Calculated properties

Calculations on the reaction CH3CCH* → CH3CC* + H* on Mo(321) with rev-vdW-DF2 (remark: not checked against measurements) yield a reaction energy (each species adsorbed separately) of -0.33 eV.

With optB88-vdW//r2SCAN+rVV10, we obtain for the reaction Ru(dmbd)(CO)3 → Ru(dmbd)(CO)3* (between the inhibitors; Ru(dmbd)(CO)3 = tricarbonyl(2,3-dimethylbutadiene)ruthenium) at a full inhibitor layer of (dimethylamino)trimethylsilane (bound by SiMe3(NMe2) → SiC5H14N* + ½ H2; 1.9 per nm²) on bare Ru(0001) surface (A = 1.57 nm² per cell) (remark: not checked against measurements; the inhibitors move aside, over an unknown barrier) a reaction energy (from the separated reactants to the adsorbed products) of -2.26 eV.